First-principles data

NiPtFe (space group No. 107) by r2SCAN meta-GGA (remark: doubtful) → electronic density of states near the Fermi level (within about 0.2 eV) 0.554 states/eV per atom, spin polarization around the Fermi energy -52.07 %